Calculated properties

According to ωB97X-D3(BJ), gaseous Cr(CO)5(NCMe)⁻ (doublet, in loosely held pieces, anion of: (acetonitrile)pentacarbonylchromium) has a Hirshfeld charge on the Cr atom of 0.13 e and a Hirshfeld spin population on the Cr atom of 0.32.
According to ωB97X-D3(BJ), gaseous CrCpF⁺ (quartet, cation of: (cyclopentadienyl)fluorochromium) has a Hirshfeld charge on the Cr atom of 0.85 e, a Hirshfeld charge on the cyclopentadienyl ligand of 0.41 e, a Hirshfeld charge on the F atom of -0.26 e, a Hirshfeld spin population on the Cr atom of 3.01, a Hirshfeld spin population on the cyclopentadienyl ligand of -0.07 and a Hirshfeld spin population on the F atom of 0.06.